First-principles data

compound & space group & case & theory & result & measured \\
\hline
Hf2Nb3N5 & I4/mmm & - & SevenNet-0 (machine-learned potential) & lowest Γ-point phonon frequency excluding acoustic modes (imaginary reported as negative) -35.03 cm-1 & - \\
D022 TaGa3 & - & - & PET-MAD-S 1.6 (machine-learned potential) & lowest Γ-point phonon frequency excluding acoustic modes (imaginary reported as negative) 100.3 cm-1 & - \\
Na2BaNI & P4/mmm & - & DFT (PBEsol) & lowest Γ-point phonon frequency excluding acoustic modes (imaginary reported as negative) 48.41 cm-1 & - \\
Hg2MgSTe2 & Imm2 & +2% [100] uniaxial strain & DFT (PBEsol) & lowest Γ-point phonon frequency excluding acoustic modes (imaginary reported as negative) 15.53 cm-1 & - \\
sodium oxide (Na2O) & Fm-3m & -2.4% [111] uniaxial strain & DFT (PBE) & lowest Γ-point phonon frequency excluding acoustic modes (imaginary reported as negative) 233.6 cm-1; mean high-frequency relative permittivity 3.229; mean long-wavelength refractive index 1.797 & - \\
MnPtSb & F-43m & - & DFT (LDA) & lowest Γ-point phonon frequency excluding acoustic modes (imaginary reported as negative) 175.2 cm-1 & - \\
platinum ditelluride (PtTe2) & P-3m1 & - & rev-vdW-DF2 & lowest Γ-point phonon frequency excluding acoustic modes (imaginary reported as negative) 107.1 cm-1 & - \\
MoSe2 & - & sheet, +2.4% uniaxial strain in its plane, at right angles to a shortest lattice vector, other dimensions held & DFT (PBEsol) & lowest Γ-point phonon frequency excluding acoustic modes (imaginary reported as negative) 165.5 cm-1 & - \\
AlPNAs & P-6m2 & - & vdW-DF-cx & lowest Γ-point phonon frequency excluding acoustic modes (imaginary reported as negative) -255.6 cm-1 & - \\
tetragonal perovskite lead titanate & - & - & DFT (PBEsol) & lowest Γ-point phonon frequency excluding acoustic modes (imaginary reported as negative) 90.02 cm-1; mean high-frequency relative permittivity 7.170; mean long-wavelength refractive index 2.678; birefringence Δn (n_e − n_o) -0.109 & electronic permittivity = 6.25, refractive index = 2.75 (tetragonal, at 589 nm) \\
wurtzite indium antimonide & - & (0001) in-plane biaxial strain of +2% & PET-OMAD-S (machine-learned potential) & lowest Γ-point phonon frequency excluding acoustic modes (imaginary reported as negative) 31.39 cm-1 & - \\
vanadium ditelluride (VTe2) & - & nanosheet, at the lattice parameters of TaTe2 & DFT (LDA) & lowest Γ-point phonon frequency excluding acoustic modes (imaginary reported as negative) 102.5 cm-1 & - \\